Computed values

## Sr4Al2InPbBi8 (Pmm2)
PBEsol results
remark: doubtful: the cell and its end members may not have kept one structure
mixing energy relative to Sr2AlInBi4 and Sr2AlPbBi4 in the Pmma structure: -1.754 meV/atom